Crystal & Case & Functional & Remark & E_min for He ions to deliver the threshold recoil [eV] & E_min for Ne ions to deliver the threshold recoil [eV] & E_min for Ar ions to deliver the threshold recoil [eV] & E_min for Kr ions to deliver the threshold recoil [eV] & E_min for Xe ions to deliver the threshold recoil [eV] & Threshold electron energy for knock-on ejection [keV] \\
\hline
α-cristobalite SiO2(101) with 4.9 Si-CH3 per nm² & recoil ejection of H from the surface, outermost H atom with 1 H-C bond to the surface, recoil along the outward surface normal, 1.63 nm² cell, 0 K & r2SCAN molecular dynamics & not checked against measurements; from the kinematics of one elastic head-on hit from behind, so not a sputtering threshold & 7.88 & 27.9 & 52.7 & 108 & 167 & 2.32 \\
slab of Si(100)-(2×1) with each dimer atom capped by one H and 1.7 caps per nm² subsequently exchanged for F & recoil ejection of F from the surface, outermost F atom with 1 F-Si bond to the surface, recoil along the outward surface normal, 1.18 nm² cell, 0 K & r2SCAN molecular dynamics & this method missed its lab check on differences between elements' cohesive energies; from the kinematics of one elastic head-on hit from behind, so not a sputtering threshold & 11.6 & 6.66 & 7.61 & 11.0 & 15.1 & 54.7 \\